GW (G0W0 from r2SCAN) run on Ba2PdAs2O8 (C2/m, No. 12), start: r²SCAN finished: calculated bandgap = 4.36 eV
hybrid DFT (HSE06) run on MoLaO4 (P21/c, No. 14) finished: net magnetic moment μ = 0.00 Bohr magnetons per atom
r2SCAN, intrinsic part, bands filled at 300 K run on Zr3O (R-3c, No. 167) finished: r2SCAN SHC = -103 ħ/e S/cm
r2SCAN+rVV10 run on CrB-type ZrAl (Cmcm), (111) surface finished: E_surf = 1.91 J/m2
hybrid DFT (HSE06) run on GeS2 (germanium disulphide) (P42/nmc, No. 137) finished: calculated minimum vertical gap between the valence and conduction bands = 2.46 eV
DFT (PBEsol) run on Ti2HfN3 (Immm, No. 71) finished: heat of formation = -1.88 eV/atom
r2SCAN+rVV10 run on Cd2MgTe3 (Imm2, No. 44) finished: K0 = 41 GPa
r2SCAN, with independent particles run on InNi2Zr2 (P4/mbm, No. 127) finished: k_film(365 nm) = 2.96, n_film(365 nm) = 2.43
hybrid DFT (HSE06) run on Zn2Sn2Sb3P (C2) finished: calculated bandgap = 0.64 eV
DFT (r2SCAN) run on ZnY5Te4 (I4/m, No. 87) finished: ρ = 5.88 g/cc, decomposition energy (negative if stable) = 17 meV/atom, cohesive energy (E_coh) = 4.46 eV/atom, N(EF) = 0.32 per eV per atom
DFT (r2SCAN) run on Al3LaSrO7 (Cmm2, No. 35) finished: volume = 13.6 Å3/atom
DFT (r2SCAN) run on YbCa2O3 (P-3m1, No. 164) finished: heat of formation = -3.20 eV/atom